DFT results

According to transition-state theory on ωB97M(2)//PBE0-D3(BJ), the gas-phase reaction Sr(C5Me5)2 + HF → Sr(C5Me5)F + C5Me5H (remark: not checked against measurements; the saddle lies below the separated products; the reactants first form a complex; the barrier from the reactants' complex may be much higher) has a log10 of the rate per molecule in s⁻¹ under 100 Pa of the co-reactant (300 °C) of 6.7.
According to transition-state theory on ωB97M(2)//PBE0-D3(BJ), the gas-phase reaction AlMeCl2 + H2O → AlCl2(OH) + CH4 (remark: not checked against measurements; the reactants first form a complex; the barrier from the reactants' complex may be much higher) has a log10 of the rate per molecule in s⁻¹ under 100 Pa of the co-reactant (200 °C) of 2.3, a log10 of the rate per molecule in s⁻¹ under 100 Pa of the co-reactant (300 °C) of 2.3 and a log10 of the rate per molecule in s⁻¹ under 100 Pa of the co-reactant (400 °C) of 2.3.